Simulation summary

We ran r2SCAN on the point defect Mn_Bi (5-fold site) in Au-Sn-Bi compound AuSnBi2 (P4/nmm) (substitution level 1/16) and found that its unit-cell edge length a is 3.983 Å, its lattice constant c is 14.51 Å, its mean dopant–neighbour distance over the 5 closest atoms is 2.909 Å and its relative variation of the volume per atom is -1.307 %. When the point defect Ba_K in Cl2F2KTi (P4/mmm) (substitution level 1/4) is calculated with vdW-DF-C09, the mean density of states in a window of roughly ±0.4 eV centred on EF is 0.383 states/eV per atom, the spin polarisation in the vicinity of the Fermi level is 98.92 %, the net magnetic moment of the simulation cell (spin only) is 4.998 μB and the largest local magnetic moment (spin contribution) is 1.132 μB. We ran r2SCAN on the (100) face of Ca-Mg-Pt compound Ca2MgPt2 (Immm) (thickness t = 4.3 Å) (remark: doubtful) and found that its mean density of states in a window of roughly ±0.2 eV centred on EF is 0.468 states/eV per atom. We ran PBEsol on an atomically thin sheet of CoITe and found that its E_vac − EF is 5.01 eV. When a neutral In vacancy (site 1 of 3) in PdIn6 (P4/mmm) (28-atom cell, Pd-rich) is calculated with AM05 (remark: doubtful: it includes the strain energy of another functional's geometry), the energy of formation is 0.21 eV. We ran BEEF-vdW on the neutral point defect V_As (site 2 of 2) in Al4As3N (C2) (48-atom host supercell, chemical potentials taken from the elemental phases) (remark: doubtful: it includes the strain energy of another functional's geometry) and found that its energy of formation is 0.86 eV. We ran PBEsol on the (100) face of mercury sulfide (HgS) (Pmmn) (thickness t = 6.3 Å) and found that its EA is 4.85 eV. We ran r2SCAN+rVV10 on the (10-10) face of Ca-Zn-In compound CaZnIn (P-62m) (thickness t = 18.8 Å) and found that its mean density of states in a window of roughly ±0.2 eV centred on EF is 0.509 states/eV per atom. When the (001) face of B1 CeSb (thickness t = 15.7 Å) is calculated with PBEsol+SOC (remark: doubtful), the mean density of states in a window of roughly ±0.2 eV centred on EF is 4.635 states/eV per atom, the largest local magnetic moment (spin contribution) is 0.701 μB and the largest magnitude of the atomic orbital moment μL is 0.757 μB. We ran PET-OMAD-S (machine-learned potential) on AlIn2B3P3Sb3 (P31m) and found that its B0 is 78 GPa. We ran PBEsol on the (100) face of SbSc2Se (Pnma) (thickness t = 16.9 Å) and found that its computed energy gap is 0.00 eV. When the (110) surface of TiNiZnIn (F-43m) (8.7 Å film) is calculated with PET-OMat-S (machine-learned potential), the surface energy σ is 1.05 J/m². We ran r2SCAN on the neutral point defect V_Ba in B6Ba2O12Pb (R-3) (42-atom host supercell, chemical potentials taken from the elemental phases) and found that its energy of formation is 8.31 eV. We ran HSE03 on the (11-20) face of Ag-Au-Pd-Sn compound AgAuPdSn (P3m1) (thickness t = 4.6 Å) (remark: doubtful: it includes the strain energy of another functional's geometry) and found that its surface energy σ is 0.73 J/m². We ran r2SCAN on the point defect Ge_As (site 1 of 2) in As3Ga2In2P (C2) (substitution level 1/12) and found that its energy of substitution is 1.49 eV. We ran r2SCAN on the (11-20) surface of SrCaAg2As2 (P-3m1) (6.7 Å film) and found that its valence band maximum below the vacuum level is 4.08 eV.